1. monoclinic SrBi<sub>2</sub>Mo<sub>4</sub>O<sub>16</sub> in C2/c: r2SCAN shifted to the HSE06 gap long-wavelength index of refraction 2.23, high-frequency dielectric constant ε<sub>∞</sub> 4.99, index of refraction n for 589 nm light 2.32, long-wavelength Δn 0.038, birefringence Δn at 589 nm 0.050, Abbe number 20
2. Ni2CoV3(PO4)6 in P1: r2SCAN+U B<sub>0</sub> 146 GPa